SCAN run on Cu2IrAl3 (P4/mmm) finished: density of states within about 0.2 eV of the Fermi energy = 0.295 states/eV per atom
LDA run on HfZrTaSe6 (P3m1), +1% biaxial strain in the (0001) plane finished: density of states within about 0.2 eV of the Fermi energy = 0.339 states/eV per atom